DFT results

ScAgGa [P63/mmc] was studied in r2SCAN meta-GGA, where its ρλ along the worst axis equals 15.8 ×10⁻¹⁶ Ω m² and its transport spin polarization Pt equals 3 %.
Within r2SCAN meta-GGA, Y4SbS2 [Cmcm, no. 63] is found to have a ρλ along the worst axis of 61.3 ×10⁻¹⁶ Ω m².